Calculated properties

[RPBE ΔSCF on r2SCAN+rVV10 geometries] bare C54-TiSi2(001), surface Ti atom (bonded to 8 Si, and to O of the adsorbate; 0.1 Å above the adsorbate-free surface's top heavy atom) beside reacted SiMe3(OMe) (split into C3H9Si (on Si and Ti) and CH3O (on Ti)), coverage 0.64 per nm² (remark: its lab check passed, but had no case like this; the thin slab distorts; the surface is metastable, as it has a lower form; other products may be lower): ΔEB(Ti 2p3/2) relative to the substrate line = 0.97 eV
[PBEsol ΔSCF on HSE06 geometries] SiO₂ on (112̄0)-oriented SiC (4H polytype), C atom (bonded to 1 H at 1.10 Å and 3 Si at 1.85 to 1.88 Å; bonded to the added H; 2.2 Å into the 4H-SiC from the interface) at a Si vacancy with added 2 H (charge -2; 2.2 Å into the 4H-SiC from the interface) in a stack (remark: atoms' shifts narrowly missed their lab check; one small model of the interface): C 1s core-level shift relative to the same atom in the defect-free structure = -1.14 eV, initial-state part of the defect-induced C 1s BE shift (same atom, with vs. without the defect) = -1.41 eV, final-state term of ΔEB(C 1s) relative to the same atom in the defect-free model = 0.27 eV
[HISS] α-Al₂O₃, interstitial Pt atom, M_tot = 1 μ_B at q = +3, M_tot = 0 μ_B at q = +2 (remark: the same atoms are lower as another defect; such barriers missed their lab check, and real ones can be far lower): classical barrier to hole trapping by the defect in charge state +2, from configuration-coordinate curves = 0.54 eV, Marcus-theory energy barrier to hole capture, initial charge +2 = 0.39 eV
[HSE06 hybrid DFT] ordered Hf₀.₅Zr₀.₅O₂ (No. 7), defect pair of a missing Zr atom and substitutional Ta on the Hf site, atomically ordered alloy, global-minimum geometry for each charge state q (remark: an unsure charge correction; not checked against measurements): relaxation volume in charge state -4 with the Fermi level at the valence band maximum = 8.9 Å3, charge-state -4 relaxation volume, Fermi level pinned to the conduction band edge = 1.9 Å3
[r2SCAN ΔSCF] amorphous indium-gallium oxide (1:5 In:Ga), Ga atom (neighbours O at 1.78, 1.85, 1.91 and 1.96 Å; nearest metal In at 3.10 Å; 1.64 Å from the defect) at an O vacancy (charge +2; the missing O was bonded to 3 Ga; nearest metals Ga at 1.6 Å, Ga at 2.4 Å, Ga at 3.1 Å, In at 3.3 Å and Ga at 3.6 Å) (remark: not checked against measurements; a learned potential made the glass; includes a lasting rearrangement of the glass; without the cell's charged background, about 0.2 eV higher per unit of positive charge): Ga 2p core-level shift (CLS) from the mean Ga binding energy in the pristine film = 0.16 eV
[transition-state theory on HSE06-D3(BJ)//r2SCAN+rVV10] Si₀.₅Ge₀.₅(100) 2×1 with a single Cl bonded to each dimer atom, etch step Cl2(g) → 2 Cl (together on the site's own Si), with the surface's Ge-Si (the named bond) and Si-Cl parted, and Ge-Cl formed (the first reaction of Cl2 near the Si-Ge back bond of (*Ge)(*Si)SiCl2; once the site has reacted with 1 Cl2), surface area of 1.22 nm² per cell (remark: r2SCAN+rVV10 missed its lab check on barriers; a higher saddle may lie on the way; another bond may react more easily; includes the strain of a crowded layer; one random arrangement of the alloy): lg(r/s⁻¹) per free surface site at 25 °C, starting from the gas at a pressure of 1 Torr = -9.7, lg(r/s⁻¹) per free surface site at 250 °C, starting from the gas at a pressure of 1 Torr = -4.5, lg(r/s⁻¹) per free surface site at 600 °C, starting from the gas at a pressure of 1 Torr = -1.6, log10 of the first-order rate constant in s⁻¹ for reaction of the adsorbed reactant at 25 °C = -3.5, log10 of the first-order rate constant in s⁻¹ for reaction of the adsorbed reactant at 250 °C = 3.0
[r2SCAN ΔSCF on r2SCAN+rVV10 geometries] a-HfO₂ with F coverage of 6.7 nm⁻², C atom (bonded to 3 H and Si; one of 3 alike) of intact adsorbed SiHMe3, adsorbed at a surface density of 0.84 × 10¹⁴ per cm² (remark: its lab check passed, but had no case like this; one small patch, and a learned potential made the glass; the surface is metastable, as it has a lower form): C 1s binding energy (referenced to the vacuum level of the adsorbate-free surface, calibrated to one measured line) = 289.89 eV
[r2SCAN meta-GGA] amorphous indium-zinc oxide (1:3 In:Zn), O atom (bonded to 3 In and 1 Zn; 3.62 Å from the defect) at an O vacancy (charge 0; the missing O was bonded to 3 In and 1 Zn; nearest metals In at 1.8 Å, In at 2.0 Å, Zn at 2.5 Å, In at 2.7 Å and In at 3.5 Å) (remark: not checked against measurements; a learned potential made the glass; it may ionize in a larger cell; with the core hole its sign may differ): O 1s binding energy shift without final-state effects, relative to the O average in the defect-free film = -0.03 eV, O 1s binding energy shift in the initial-state approximation, relative to the same atom without the defect = -0.12 eV
[r2SCAN meta-GGA] amorphous indium-zinc oxide (1:2 In:Zn), In atom (bonded to 6 O at 2.12 to 2.33 Å), defect-free, melt-quenched sample 7 (remark: such values missed their lab check, which had only other elements; a learned potential made the glass): ¹¹⁵In nuclear quadrupole coupling constant (C_Q) = -131 MHz, quadrupolar asymmetry parameter ηQ = 0.37
[RPBE//rev-vdW-DF2] H atom adsorbed on the mixed Al/Rh-terminated RhAl(110) surface with 11.9 H/nm² preadsorbed, in-plane cell area 1.01 nm² (remark: the same calculation in rev-vdW-DF2 missed its lab check on clean surfaces): E_form (ref. H₂(g)) = 0.02 eV, coverage-induced change in adsorption energy from the clean surface (positive if weaker) = 0.38 eV
[r2SCAN meta-GGA] amorphous gallium-zinc oxide (5:1 Ga:Zn), Ga atom (bonded to 4 O; 2.41 Å from the defect) at interstitial H (charge +1; as a hydroxyl; nearest metals Ga at 2.4 Å, Ga at 2.5 Å, Ga at 2.9 Å, Ga at 3.1 Å and Zn at 3.3 Å) (remark: such values missed their lab check; a learned potential made the glass): C_Q (e²qQ/h) of ⁷¹Ga = -20.8 MHz, quadrupolar asymmetry parameter ηQ = 0.79
[r2SCAN meta-GGA] amorphous indium gallium zinc oxide with an atomic ratio of In:Ga:Zn = 3:1:1, O atom (bonded to 3 In and 1 Ga; 2.88 Å from the defect) at interstitial H (charge -1; as H on metal; nearest metals Ga at 1.8 Å, In at 1.9 Å, Zn at 3.0 Å, In at 3.4 Å and In at 3.4 Å) (remark: such values missed their lab check; a learned potential made the glass; usually not the lowest form at this charge): nuclear quadrupole coupling constant C_Q of ¹⁷O = -1.72 MHz, quadrupolar asymmetry parameter ηQ = 0.38
[PBE0-D3(BJ)/SMD//B3LYP-D4 with 12 explicit outer waters] aqueous-phase complexation reaction TeO(OH)₂(H₂O)₂ + C₆H₆O₂ ⇌ Te(C₆H₄O₂)(OH)₂(H₂O) + 2 H₂O, ligand, in any protonation state: catecholate (remark: not checked against measurements, and ωB97M-V/SMD's mean absolute error on binding constants is 2.5 log units): base-10 logarithm of the equilibrium constant at 25 °C = 0.4
[optB86b-vdW on r2SCAN geometries] Ti₂AlN (No. 194), Mn diffusing by the vacancy mechanism, replacing aluminum, with an aluminum-site vacancy as its partner (remark: the same calculation in r2SCAN missed its lab check; diffusion in real samples may be far faster): activation energy for diffusion including the vacancy formation energy relative to bulk aluminum = 3.92 eV
[r2SCAN meta-GGA] amorphous indium gallium zinc oxide with an atomic ratio of In:Ga:Zn = 2:1:2, 11 O atoms (those within 4 Å of the defect) at an O vacancy (charge 0; the missing O was bonded to 2 In and 1 Zn; nearest metals In at 1.7 Å, In at 1.9 Å, Zn at 2.0 Å, Zn at 2.9 Å and Ga at 3.6 Å) (remark: not checked against measurements; a learned potential made the glass): average O 1s XPS binding-energy shift (initial-state approximation, referenced to the same atoms without the defect) = 0.07 eV
[LAK on r2SCAN geometries] amorphous indium-zinc oxide (1:5 In:Zn), Zn atom (bonded to 4 O; 3.52 Å from the defect) at interstitial H (charge -1; as H on metal; nearest metals In at 1.8 Å, Zn at 2.7 Å, In at 2.8 Å, Zn at 2.9 Å and Zn at 2.9 Å) (remark: such values missed their lab check; a learned potential made the glass; usually not the lowest form at this charge; includes a lasting rearrangement of the glass): C_Q(⁶⁷Zn) = 14.3 MHz